Computed values

compound & case & method & remark & result \\
\hline
CH2C(CH2)N adsorbed on the NiSi (010) facet terminated by nickel and silicon (b axis shortest, c axis longest) & - & rev-vdW-DF2 & - & shortest adsorbate-to-substrate C–Si bond distance 1.97 angstrom; shortest adsorbate-to-substrate C–Ni bond distance 2.12 angstrom; shortest adsorbate-to-substrate N–Si bond distance 1.80 angstrom; longest intra-adsorbate C-H bond length 1.10 angstrom; maximum C–C bond distance in the adsorbate 1.50 angstrom; C–N bond distance in the adsorbate 1.38 angstrom \\
CH3C(O)CHC(CH2)O on the Si-terminated PtSi(011) surface (axes b < a < c) with a precoverage of 15.8 Si per nm² & A = 1.58 nm² & rev-vdW-DF2 & the surface itself rearranges; the layer rearranges into a higher form than its reference, and a lower one may exist; the search may have missed a lower arrangement of the layer & shortest adsorbate-to-substrate C–Si bond distance 1.92 angstrom; shortest adsorbate-to-substrate O–Si bond distance 1.69 angstrom; maximum C–C bond distance in the adsorbate 1.56 angstrom; longest intra-adsorbate C-O bond length 1.47 angstrom \\
CH3 on Si-terminated C54 TiSi2(111) with 8.8 preadsorbed Si atoms per nm² & A = 1.36 nm² & rev-vdW-DF2 & - & shortest adsorbate-to-substrate C–Si bond distance 1.89 angstrom; C–H bond distance in the adsorbate 1.10 angstrom \\
cyclo[C(CCH2)CHCHCHCH] adsorbed on Ru/Si-terminated CsCl-type RuSi(110) precovered with 14.4 Si per nm² & 0.97 nm² cell & rev-vdW-DF2 & - & shortest adsorbate-to-substrate C–Si bond distance 1.90 angstrom; maximum C–C bond distance in the adsorbate 1.55 angstrom \\
CH3NC(CH3)NCH adsorbed on Co/Si-terminated CoSi2(110) & - & rev-vdW-DF2 & - & shortest adsorbate-to-substrate C–Si bond distance 1.89 angstrom; shortest adsorbate-to-substrate N–Co bond distance 2.00 angstrom; shortest adsorbate-to-substrate N–Si bond distance 1.83 angstrom; longest intra-adsorbate C-N bond length 1.46 angstrom; adsorbate C–C bond length 1.50 angstrom \\